Calculated properties

TPSS predicts that a neutral Ta vacancy (V_{Ta}) (site 1 of 3) in hexagonal Ta₅CN₄ (P6̄m2, no. 187) (40-atom cell, from the pure elements) (remark: doubtful: it includes the strain energy of another functional's geometry) has a defect formation enthalpy ΔH_f of 4.15 eV.

HSE06 predicts that a neutral Te vacancy (V_{Te}) (site 3 of 3) in monoclinic Zn₆S₂SeTe₃ (Cm, no. 8) (36-atom cell) has a mean outward displacement of first-shell atoms from the defect site of -0.124 Å and a maximum host-atom displacement Δr_max of 0.803 Å.

HSE03 gives VPdTe4 (Cm) a theoretical E_g of 0.00 eV.

PBEsol gives the (010) surface of Co4PdNi (Amm2) (3.8 Å film) a DOS within ~0.2 eV of E_F of 1.231 states/eV per atom, a spin polarization near the Fermi level of -72.84 % and a maximum local spin moment of 2.017 μ_B.

r²SCAN gives hexagonal Zr₃PdNiCuAl₃ (P6̄, no. 174) a volume per atom of 16.7 A^3/atom.

r²SCAN gives rhombohedral Sr₃CaMgIn₃ (R3m, no. 160) a polycrystalline transverse sound velocity of 2.100 km/s and a Debye temperature Θ_D from the average sound velocity of 216.8 K.

HSE06 gives the (001) surface of CaPd4P2 (P42/mnm) (9.2 Å film) a theoretical E_g of 0.00 eV.

MACE-MPA-0 (machine-learned potential) gives monoclinic Ga₂Si₂O₇ (C2/m, no. 12) a lowest ω_opt(Γ) (< 0 if imaginary) of 86.18 cm⁻¹.

r²SCAN+D3(BJ) gives a Pt dopant on a Cu site (Pt_{Cu}) in tetragonal ZrRh₂Cu (P4/mmm, no. 123) (1 in 8) (remark: doubtful) a DOS within ~0.4 eV of E_F of 0.769 states/eV per atom.

PBEsol gives orthorhombic ScNbO₄ (scandium niobate) (Pnc2, no. 30) a photon energy at which the absorption coefficient reaches 10 μm⁻¹ of 3.732 eV, a reflectivity R(λ = 589 nm) of 19.17 %, a n(589 nm) of 2.557, an extinction coefficient at 589 nm of 0.000, a n(193 nm) of 1.828 and an extinction coefficient at 193 nm of 1.608.

r²SCAN gives a vanadium dopant on a Ge site in chalcopyrite cadmium germanium phosphide (I4̄2d, no. 122) (1 in 8) a substitution energy E_sub of -0.10 eV.

OFR2 gives orthorhombic Ta₃V₂Si (Cmmm, no. 65) (remark: doubtful: it includes the strain energy of another functional's geometry) a formation energy from the elements of -0.16 eV per atom.